DFT results

Sb2OSe2 (space group C2/m, No. 12) / r2SCAN+rVV10 / atomic volume: 23.9 Å³/atom